reduced-density amorphous InGaZnO4 (ρ = 4.75 g cm⁻³), O atom (bonded to 1 In, 1 Ga and 1 Zn; 3.58 Å from the defect) at interstitial H (charge +1; as a hydroxyl; nearest metals In at 2.6 Å, In at 2.6 Å, Ga at 2.8 Å, Zn at 3.4 Å and In at 3.5 Å)
functional: r2SCAN meta-GGA
remark: such values missed their lab check; a learned potential made the glass
oxygen-17 quadrupolar coupling C_Q: 5.83 MHz
EFG tensor asymmetry: 0.12